Formula  Symmetry  Case  Functional  Remark  Result
Mg14CoVO16  Pmmm  -  r²SCAN  -  slowest spin-wave velocity v$_{sw}$ 0.81 km/s
WSi2 on InGaAs2(001)  -  -  r2SCAN with HSE06 band edges  this method failed a lab check: a barrier's change between two contacts on one III–V crystal; this method failed a lab check: a barrier's change between two nitrides or other such compounds on Si or Ge  φ$_{Bn}$ -0.03 eV; φ$_{Bp}$ 0.54 eV
TlAgHgS$_2$  C2/m  -  r2SCAN+rVV10  -  zz component of the Hg electric-field-gradient tensor in its principal axis system 56.3 ×10²¹ V/m²; EFG asymmetry parameter η at the Hg site 0.20
GeO$_2$  I$\bar{4}$m2  at 300 kelvin  r²SCAN  -  phonon frequency at which cumulative κ$_{lat}$ reaches 50% of the total 59 cm^-1; phonon frequency at which cumulative κ$_{lat}$ reaches 90% of the total 156 cm^-1
KAg₂CeCl₈  P1̄, #2  -  r2SCAN+rVV10 shifted to the HSE06 gap  -  direct contribution to the absorption coefficient at 589 nm 12 per μm
CuGa$_3$P$_2$Se$_2$  P$\bar{4}$m2  neutral gallium-site vacancy, 2f site (0.5, 0.5, 0.26), under Ga-rich conditions  r²SCAN  ends as Cu on Ga's site beside a vacancy of Cu  formation enthalpy 1.2 eV
B2 ErAu  -  -  HSE  -  E$_{form}$ -0.9 eV atom⁻¹
LiAuS  Fddd  -  r²SCAN  -  polaron mass for holes 0.87 m_e